Computed values

SiMe3(OEt) adsorbed on bare Ru(0001), 0.99 intact molecules per nm²
functional: rev-vdW-DF2
remark: at best metastable, as a reacted form is lower in r2SCAN+rVV10
d_min(O_ads-Ru_surf): 2.40 Å

EtOH adsorbed on bare RuO2(110), coverage 0.85 per nm², intact
functional: rev-vdW-DF2
d_min(O_ads-Ru_surf): 2.14 Å